First-principles data

1. monoclinic HfO2 in P21/c, no. 14, Zr(Hf)-O(i) complex, charge +1, spin 1/2, about C1 symmetry, nucleus: O with 1 O at 1.37 Å, 1 Zr at 2.18 Å and 2 Hf at 2.58 to 2.78 Å, part of the defect and with the most spin: DD-PBE0 on HSE06 geometries (remark: this charge is never the stable one) isotropic part of the ¹⁷O hyperfine tensor -39.7 MHz, ¹⁷O anisotropic HFCC A_aniso (A∥ = A_iso + 2A_aniso) -101 MHz, spin-up minus spin-down electron count in the atom's Voronoi cell 0.543 electrons
2. α-Al2O3, Hf(Al)-V(Al) complex, charge -1, spin 1/2, about C1 symmetry, nucleus: O with 3 Al at 1.76 to 1.84 Å, 2.7 Å from the atom with the most spin: PBEsol on HSE06 geometries isotropic part of the ¹⁷O hyperfine tensor -2.18 MHz, ¹⁷O anisotropic HFCC A_aniso (A∥ = A_iso + 2A_aniso) -4.56 MHz, CQ(¹⁷O) 3.43 MHz, spin-up minus spin-down electron count in the atom's Voronoi cell 0.040 electrons